## Hf₆N₅ [C2/m]
r2SCAN, for the best-conducting or the mean polarisation results
remark: above a zero of ε1 at 0.99 eV that is too damped to count
lowest plasmon resonance energy (max-conductivity or avg. polarization): 19.20 eV